Computed values

rhombohedral CuK2RbCsAs2 in R3m, no. 160; DFT (r2SCAN); net magnetic moment μ: 0.14 μB/atom
cubic intermetallic Mn3Ir in Pm-3m, no. 221; optB86b-vdW (remark: doubtful); net magnetic moment μ: 0.33 μB/atom
VInF3 in Pm-3m; rMS-RPBEl; net magnetic moment μ: 0.00 μB/atom
cubic intermetallic PtMn in Pm-3m, no. 221; LAK (remark: not the ground state); net magnetic moment μ: 2.34 μB/atom